Computed values

Within TASK, LaSbO4 (C2/c) is found to have an electron effective mass m* of 0.58 m_e.
K2HgTe (Fm-3m) was studied in LMBJ, where its electron effective mass m* equals 0.44 m_e.
Within DFT-r2SCAN, In2Al4P5Sb (P3m1) is found to have an electron effective mass m* of 0.37 m_e.
K2Mg2SbP (P21/m) (2 + 2 superlattice) was studied in DFT-r2SCAN, where its electron effective mass m* equals 0.21 m_e.